{"compound": "Ru(CO)4* → Ru(CO)3* + CO* on NH/Ru(0001) (NH precoverage = 7.9 nm⁻²)", "system": "1.02 nm² cell", "method": "rev-vdW-DF2", "remark": "this method missed its lab check on clean surfaces' barriers; a ligand is bound by another atom than usual; the layer rearranges into a higher form than its reference, and a lower one may exist", "activation barrier from the adsorbed reactant [eV]": 0.18}